Simulation summary

Randomly distributed substitutional Nb on Cu sites in copper (Cu) [Fm-3m] (5.8 per 100 lattice sites, atoms at rest, averaged over directions) was studied in LDA + Kubo-Greenwood on PBEsol geometries, where its residual resistivity equals 88.4 μΩ cm and its residual resistivity per defect concentration equals 15 μΩ cm per % of sites. Within r²SCAN + Kubo-Greenwood on PBEsol geometries, randomly distributed substitutional Rh on Cu sites in copper dialuminide (CuAl2) [I4/mcm] (11.9 per 100 lattice sites, or 36% of the Cu sites, atoms at rest, averaged over directions) is found to have a residual resistivity of 23.6 μΩ cm and a residual resistivity per defect concentration of 2.0 μΩ cm per % of sites.